First-principles data

According to DFT-HSE06, a defect pair of substitutional Zn and substitutional Zn in elemental silicon-I (charge +1, spin 1/2, about C2h symmetry, nucleus: Si with 4 Si at 2.33 to 2.36 Å, 3.81 Å from the atom with the most spin, mean of 4 alike) (remark: probably depends on the cell's size; sensitive to the k-mesh; the isotropic part lacks core polarization) has a Fermi-contact hyperfine coupling a for silicon-29 of 1.25 MHz and a silicon-29 dipolar hyperfine coupling constant (A∥ − A$_{iso}$)/2 of -1.95 MHz.